{"compound": "polar o-HfO2 with 6.25% of the cations replaced by In and 1.56% of the O sites left vacant as compensation", "system": "0% biaxially strained (111) film, disorder represented by a single Hf30In2O63 SQS, concerted polarization flip, polar and spacer layers exchanging roles", "method": "r2SCAN", "remark": "not checked against measurements", "E_reversed − E_initial (dopants fixed in place) [meV per formula unit]": 7.9, "c-axis spontaneous polarization, half the polarization change on switching [μC/cm2]": 48.5}
{"compound": "polar o-HfO2 co-doped on the cation sublattice with Sr (3.12%) and Nb (6.25%)", "system": "stress-free cell, one SQS of composition Hf29Nb2SrO64, uniform +P to -P reversal, polar ↔ spacer layers", "method": "r²SCAN+rVV10", "remark": "not checked against measurements", "E_reversed − E_initial (dopants fixed in place) [meV per formula unit]": -1.0, "c-axis spontaneous polarization, half the polarization change on switching [μC/cm2]": 54.2}
{"compound": "Al0.67Sc0.33N (wurtzite), Mg content 4.17% and Hf content 4.17% of cation sites", "system": "zero external stress, single Al28Sc16Hf2Mg2N48 SQS cell, concerted ferroelectric switching via layered hexagonal geometry", "method": "LDA", "remark": "not checked against measurements", "E_reversed − E_initial (dopants fixed in place) [meV per formula unit]": 6.1, "c-axis spontaneous polarization, half the polarization change on switching [μC/cm2]": 98.4}
{"compound": "polar orthorhombic (Pca21) Hf0.5Zr0.5O2 with Ca on 6.25% of the cation sites and Ta on 12.5% of the cation sites", "system": "stress-free, one quasi-random Hf13Zr13Ta4Ca2O64 cell, uniform polarization reversal with the polar and spacer layers swapping roles", "method": "LDA", "remark": "not checked against measurements", "E_reversed − E_initial (dopants fixed in place) [meV per formula unit]": 4.1, "c-axis spontaneous polarization, half the polarization change on switching [μC/cm2]": 56.2}
{"compound": "AlN (wurtzite), Sb content 4.17% of cation sites", "system": "zero external stress, single Al46Sb2N48 SQS cell, concerted ferroelectric switching via layered hexagonal geometry", "method": "LDA", "remark": "not checked against measurements", "E_reversed − E_initial (dopants fixed in place) [meV per formula unit]": -1.4}
{"compound": "polar o-HfO2 with 6.25% of the cations replaced by Sr and 3.12% of the O sites left vacant as compensation", "system": "film orientation (001), biaxial strain -2%, one Hf30Sr2O62 SQS, switching path: uniform, via Pbcm, oxygen through the cation planes", "method": "PBEsol", "remark": "not checked against measurements", "E_reversed − E_initial (dopants fixed in place) [meV per formula unit]": -0.1, "c-axis spontaneous polarization, half the polarization change on switching [μC/cm2]": 62.2}
{"compound": "polar o-HfO2 co-doped on the cation sublattice with Sr (6.25%) and W (6.25%)", "system": "stress-free cell, one SQS of composition Hf28Sr2W2O64, uniform +P to -P reversal, polar ↔ spacer layers", "method": "LDA", "remark": "not checked against measurements", "E_reversed − E_initial (dopants fixed in place) [meV per formula unit]": -5.9, "c-axis spontaneous polarization, half the polarization change on switching [μC/cm2]": 55.7}
{"compound": "polar o-ZrO2 co-doped on the cation sublattice with Sr (6.25%) and Nb (12.5%)", "system": "stress-free cell, one SQS of composition Zr26Nb4Sr2O64, uniform +P to -P reversal, polar ↔ spacer layers", "method": "r2SCAN", "remark": "not checked against measurements", "E_reversed − E_initial (dopants fixed in place) [meV per formula unit]": 4.9, "c-axis spontaneous polarization, half the polarization change on switching [μC/cm2]": 44.5}
{"compound": "polar o-Hf0.5Zr0.5O2 with 6.25% of the cations replaced by Er and 1.56% of the O sites left vacant as compensation", "system": "+2% biaxially strained (001) film, disorder represented by a single Hf15Zr15Er2O63 SQS, concerted polarization flip, polar and spacer layers exchanging roles", "method": "r²SCAN+rVV10", "remark": "not checked against measurements", "E_reversed − E_initial (dopants fixed in place) [meV per formula unit]": 8.3, "c-axis spontaneous polarization, half the polarization change on switching [μC/cm2]": 41.7}
{"compound": "ZnO (wurtzite), Na content 16.7% and B content 16.7% of cation sites", "system": "zero external stress, single Zn32Na8B8O48 SQS cell, concerted ferroelectric switching via layered hexagonal geometry", "method": "PBEsol", "remark": "not checked against measurements", "E_reversed − E_initial (dopants fixed in place) [meV per formula unit]": 7.9, "c-axis spontaneous polarization, half the polarization change on switching [μC/cm2]": 88.7}